{"formula": "BiLa6Sb2As3", "sg": "#12", "xc": "r2SCAN+rVV10", "plasma frequency [eV]": 0.97, "rms Fermi velocity [×10⁵ m/s]": 4.04, "resistivity times mean free path [×10⁻¹⁶ Ω m²]": 220, "lowest plasma frequency [eV]": 0.92, "highest plasma frequency [eV]": 1.01, "resistivity times mean free path along best axis [×10⁻¹⁶ Ω m²]": 208}
{"formula": "CaNi2Sb2", "sg": "I4/mmm", "xc": "r2SCAN meta-GGA", "plasma frequency [eV]": 4.84, "rms Fermi velocity [×10⁵ m/s]": 6.39, "resistivity times mean free path [×10⁻¹⁶ Ω m²]": 13.8, "lowest plasma frequency [eV]": 4.41, "highest plasma frequency [eV]": 5.60, "resistivity times mean free path along best axis [×10⁻¹⁶ Ω m²]": 11.3}